First-principles data

HFeSe2 in Pnnm was studied in WC (remark: doubtful), where its E_form equals -0.1 eV per atom.